Simulation summary

compound & case & theory & remark & result \\
\hline
surface reaction CH3OH_ads → CH2OH_ads + H_ads on Mo(110) with 2.7 × 10¹⁴ cm⁻² of preadsorbed CH2CHCH2 & lateral cell area: 1.12 nm² & harmonic transition-state theory on optB88-vdW//rev-vdW-DF2 & the same calculation in rev-vdW-DF2 missed its lab check on clean surfaces' barriers & log10 k_fwd (s⁻¹) at 200 °C 5.1; log10 k_fwd (s⁻¹) at 300 °C 6.4; log10 k_fwd (s⁻¹) at 400 °C 7.4; base-10 logarithm of the per-site reverse rate constant in s⁻¹ at 300 °C and unit coverages 3.3 \\
bond-breaking step Si2H6* → SiH3SiH2* + H* on oxygen-precovered ruthenium (0001), 5.9 O nm⁻² & lateral cell area: 1.02 nm² & harmonic transition-state theory on rev-vdW-DF2 & this method missed its lab check on clean surfaces' barriers; an adsorbate has partly split; it may split as it lands & log10 k_fwd (s⁻¹) at 200 °C 13.0; log10 k_fwd (s⁻¹) at 300 °C 13.0; log10 k_fwd (s⁻¹) at 400 °C 13.0 \\